DFT results

HfPtS2Se2 (space group P3m1) by rVV10 → min. optical phonon freq. at Γ (imag. as negative) 25.14 cm⁻¹